## Mo6AlSn [Pm-3]
LDA results
average DOS within approximately ±0.2 eV of the Fermi level: 0.562 states/eV per atom

## CoAl2 [P-3m1]
LDA results
average DOS within approximately ±0.2 eV of the Fermi level: 0.648 states/eV per atom
electron spin polarization in an energy window around EF: 0.47 %
largest local magnetic moment (spin contribution): 0.240 μ_B

## Sn5Se2Te3 [R-3m], at the lattice parameters of Ge5Se2Te3
PBEsol results
average DOS within approximately ±0.2 eV of the Fermi level: 0.126 states/eV per atom

## AuCuSn2 [Pnnm], ε = +2% along [010], all other strain components zero
PBE results
average DOS within approximately ±0.2 eV of the Fermi level: 0.345 states/eV per atom
strain energy: 2.257 meV atom⁻¹
stress along the uniaxial loading direction (positive for tension): 1.798 GPa

## B2 NiTi
LDA results
average DOS within approximately ±0.2 eV of the Fermi level: 1.348 states/eV per atom
mean magnitude of the group velocity on the Fermi surface: 3.545 10⁵ m/s

## TaNb3As2P2 [Cm]
r2SCAN+rVV10 results
average DOS within approximately ±0.2 eV of the Fermi level: 0.156 states/eV per atom

## wurtzite NiO, at the lattice parameters of ZnO
PBEsol results
average DOS within approximately ±0.2 eV of the Fermi level: 1.730 states/eV per atom
mean magnitude of the group velocity on the Fermi surface: 1.854 10⁵ m/s

## GaTaCGe [P3m1], pressurized to 1.5 GPa
PBE+rVV10L results
average DOS within approximately ±0.2 eV of the Fermi level: 0.380 states/eV per atom

## YPdCd [F-43m]
r2SCAN results
remark: doubtful
average DOS within approximately ±0.2 eV of the Fermi level: 0.553 states/eV per atom

## W2NiCuAl4 [P4/mmm], +1.6% biaxial strain in the (001) plane
WC results
average DOS within approximately ±0.2 eV of the Fermi level: 0.667 states/eV per atom

## PdNi3Ge4 [Pm]
PBEsol results
average DOS within approximately ±0.2 eV of the Fermi level: 0.344 states/eV per atom

## CuRuRhNi [F-43m], at the lattice parameters of CuRuCoNi
PBEsol results
remark: doubtful
average DOS within approximately ±0.2 eV of the Fermi level: 0.965 states/eV per atom

## CoRh2NiAl4 [I4mm]
r2SCAN+rVV10 results
average DOS within approximately ±0.2 eV of the Fermi level: 0.422 states/eV per atom

## Zn3CTe [P3m1], at the lattice parameters of Zn3CSe
PBE results
average DOS within approximately ±0.2 eV of the Fermi level: 0.160 states/eV per atom

## rutile NbO2
LDA results
average DOS within approximately ±0.2 eV of the Fermi level: 0.491 states/eV per atom

## Pb2CGe [P-4m2]
PBEsol results
average DOS within approximately ±0.2 eV of the Fermi level: 0.347 states/eV per atom
mean magnitude of the group velocity on the Fermi surface: 4.252 10⁵ m/s

## Ta2Ru3Co3 [Pmmm], shear strain of +6.75% between the [010] and [100] directions
r2SCAN+rVV10 results
average DOS within approximately ±0.2 eV of the Fermi level: 0.984 states/eV per atom

## monoclinic WP2, pressurized to 1.5 GPa
PBE results
average DOS within approximately ±0.2 eV of the Fermi level: 0.289 states/eV per atom

## GaInSb2 [P3m1], biaxially strained by +2% in the (0001) plane, cell otherwise fixed
PBE results
average DOS within approximately ±0.2 eV of the Fermi level: 0.032 states/eV per atom

## VMoSe4, sheet
PBEsol results
average DOS within approximately ±0.2 eV of the Fermi level: 0.698 states/eV per atom
largest local magnetic moment (spin contribution): 0.000 μ_B

## ZnGeN2 [P-6m2], on the lattice of ZnSiN2
PBE+D3(BJ) results
average DOS within approximately ±0.2 eV of the Fermi level: 0.271 states/eV per atom
mean magnitude of the group velocity on the Fermi surface: 4.320 10⁵ m/s

## MnFeP2S6 [C2], uniaxial strain ε = +2.25% along [010]
optB88-vdW results
average DOS within approximately ±0.2 eV of the Fermi level: 0.672 states/eV per atom
electron spin polarization in an energy window around EF: -12.40 %
largest local magnetic moment (spin contribution): 4.121 μ_B

## B2 AuZn, pressurized to 10 GPa
r2SCAN+SOC results
average DOS within approximately ±0.2 eV of the Fermi level: 0.218 states/eV per atom
mean magnitude of the group velocity on the Fermi surface: 15.04 10⁵ m/s

## PbSiBiSb [R3m]
rVV10 results
average DOS within approximately ±0.2 eV of the Fermi level: 0.353 states/eV per atom
mean magnitude of the group velocity on the Fermi surface: 9.321 10⁵ m/s

## La2CoHfO6 [P4/mmm]
SCAN results
average DOS within approximately ±0.2 eV of the Fermi level: 0.097 states/eV per atom
electron spin polarization in an energy window around EF: 59.12 %

## Cd5S4Te [I4/m]
LDA results
remark: doubtful
average DOS within approximately ±0.2 eV of the Fermi level: 0.166 states/eV per atom

## B2 NiSi [Pm-3m]
vdW-DF2 results
average DOS within approximately ±0.2 eV of the Fermi level: 0.420 states/eV per atom
mean magnitude of the group velocity on the Fermi surface: 6.366 10⁵ m/s
energy relative to the P213 phase: 124.9 meV atom⁻¹

## Sn [Fm-3m]
PBEsol results
average DOS within approximately ±0.2 eV of the Fermi level: 0.526 states/eV per atom
mean magnitude of the group velocity on the Fermi surface: 15.12 10⁵ m/s
G_VRH: 6.17 GPa
polycrystalline Young's modulus (Hill): 17.86 GPa
elastic stiffness constant C11: 56.43 GPa
elastic stiffness constant C12: 55.62 GPa
measured: Sn (I41/amd): shear modulus = 20 GPa; Sn (β (tetragonal), I41/amd): Young's modulus = 44 GPa

## MoReS4 [P-6m2]
LDA results
average DOS within approximately ±0.2 eV of the Fermi level: 0.555 states/eV per atom

## IrAg [Cmmm], at the lattice parameters of IrCu
r2SCAN results
average DOS within approximately ±0.2 eV of the Fermi level: 0.889 states/eV per atom
mean magnitude of the group velocity on the Fermi surface: 4.821 10⁵ m/s

## TiTaCo6 [P4/mmm]
SCAN results
average DOS within approximately ±0.2 eV of the Fermi level: 0.676 states/eV per atom

## NaGaSSe, two-dimensional structure, at the lattice parameters of InGaSSe
PBE+SOC results
average DOS within approximately ±0.2 eV of the Fermi level: 1.371 states/eV per atom